{"formula": "Al₆Au₃Sr₂", "sg": "P-62m", "case": "(10-10) surface plane, 20.6 Å film", "xc": "r²SCAN+SOC", "remark": "doubtful: it includes the strain energy of another functional's geometry", "surface energy σ [J m⁻²]": 1.0}
{"formula": "SrNiCuSi", "sg": "R3m", "case": "(11-20) surface, 8.1 Å film", "xc": "r2SCAN", "workfunction [eV]": 3.4}